Relaxed structures from a DFT study of these cases:
- a 2-atom Fe cluster on bare wurtzite ZnO(10-10)
- a single Fe adatom on bare wurtzite ZnO(10-10)
- a 3-atom Fe cluster on bare wurtzite ZnO(10-10)
- a 4-atom Fe cluster on bare wurtzite ZnO(10-10)
- a 5-atom Fe cluster on bare wurtzite ZnO(10-10)
- a 6-atom Fe cluster on bare wurtzite ZnO(10-10)

They can include metastable forms and reference structures, such as a clean host or a free molecule. Learned potentials proposed many of the starting structures, and made any amorphous part.

A slab (Fe6O64Zn64, net moment 18.4 μB), relaxed in rev-vdW-DF2 with the first 64 atoms held:
134
Lattice="12.9027 0 0 0 10.3924 0 0 0 27.8" pbc="T T F"
O 1.607 1.972 2
O 4.833 1.972 2
O 8.059 1.972 2
O 11.284 1.972 2
O 1.607 7.168 2
O 4.833 7.168 2
O 8.059 7.168 2
O 11.284 7.168 2
Zn 1.607 0.163 2.344
Zn 4.833 0.163 2.344
Zn 8.059 0.163 2.344
Zn 11.284 0.163 2.344
Zn 1.607 5.359 2.344
Zn 4.833 5.359 2.344
Zn 8.059 5.359 2.344
Zn 11.284 5.359 2.344
Zn 3.22 2.578 2.815
Zn 6.446 2.578 2.815
Zn 9.671 2.578 2.815
Zn 12.897 2.578 2.815
Zn 3.22 7.774 2.815
Zn 6.446 7.774 2.815
Zn 9.671 7.774 2.815
Zn 12.897 7.774 2.815
O 3.22 4.541 2.964
O 6.446 4.541 2.964
O 9.671 4.541 2.964
O 12.897 4.541 2.964
O 3.22 9.737 2.964
O 6.446 9.737 2.964
O 9.671 9.737 2.964
O 12.897 9.737 2.964
O 3.22 1.941 4.765
O 6.446 1.941 4.765
O 9.671 1.941 4.765
O 12.897 1.941 4.765
O 3.22 7.137 4.765
O 6.446 7.137 4.765
O 9.671 7.137 4.765
O 12.897 7.137 4.765
Zn 3.22 5.179 4.878
Zn 6.446 5.179 4.878
Zn 9.671 5.179 4.878
Zn 12.897 5.179 4.878
Zn 3.22 10.376 4.878
Zn 6.446 10.376 4.878
Zn 9.671 10.376 4.878
Zn 12.897 10.376 4.878
Zn 1.607 2.556 5.675
Zn 4.833 2.556 5.675
Zn 8.059 2.556 5.675
Zn 11.284 2.556 5.675
Zn 1.607 7.752 5.675
Zn 4.833 7.752 5.675
Zn 8.059 7.752 5.675
Zn 11.284 7.752 5.675
O 1.607 4.53 5.758
O 4.833 4.53 5.758
O 8.059 4.53 5.758
O 11.284 4.53 5.758
O 1.607 9.726 5.758
O 4.833 9.726 5.758
O 8.059 9.726 5.758
O 11.284 9.726 5.758
O 1.617 1.945 7.581
O 4.814 1.948 7.615
O 8.082 1.947 7.615
O 11.279 1.939 7.578
Zn 1.663 5.166 7.623
Zn 11.23 5.161 7.625
O 4.83 7.128 7.6
O 8.053 7.117 7.594
O 11.271 7.146 7.594
O 1.627 7.151 7.592
Zn 1.628 10.366 7.642
Zn 11.258 10.36 7.639
Zn 4.841 5.133 7.682
Zn 8.061 5.123 7.687
Zn 4.833 10.352 7.67
Zn 8.048 10.352 7.666
Zn 6.449 2.555 8.53
Zn 12.896 2.566 8.514
O 12.899 4.553 8.478
Zn 9.652 7.747 8.524
Zn 3.234 7.763 8.536
Zn 6.445 7.76 8.52
Zn 12.901 7.78 8.457
Zn 3.189 2.585 8.561
Zn 9.71 2.57 8.572
O 6.442 9.739 8.649
O 9.674 9.729 8.642
O 12.894 9.746 8.598
O 6.448 4.533 8.657
O 3.211 4.567 8.673
O 9.69 4.551 8.681
O 3.205 9.745 8.661
Zn 0.004 5.172 10.285
Zn 12.856 0.068 10.422
O 12.895 2.01 10.386
O 0.025 7.166 10.412
Zn 9.608 0.009 10.534
O 6.45 1.936 10.488
O 3.164 1.999 10.499
O 9.752 1.976 10.507
O 3.199 7.135 10.496
O 6.442 7.12 10.467
O 9.661 7.081 10.469
Zn 3.267 0.033 10.561
Zn 3.192 5.134 10.632
Zn 6.46 5.137 10.63
Zn 6.441 10.35 10.625
Zn 9.727 5.082 10.653
Zn 11.281 7.813 11.124
Zn 4.839 7.931 11.146
Zn 8.057 7.92 11.143
Zn 4.827 2.744 11.152
Zn 8.088 2.715 11.165
Zn 1.608 7.934 11.169
O 1.482 4.609 11.49
O 4.813 4.579 11.498
O 8.089 4.552 11.504
O 11.455 4.64 11.548
O 11.276 9.689 11.458
O 1.571 9.814 11.506
O 4.807 9.762 11.491
O 8.074 9.751 11.491
Zn 1.577 2.545 11.563
Zn 11.333 2.499 11.624
Fe 0.038 4.198 12.755
Fe 1.005 0.471 13.009
Fe 11.571 0.196 13.133
Fe 12.051 2.284 14.049
Fe 1.365 2.428 14.206
Fe 0.145 0.395 15.068
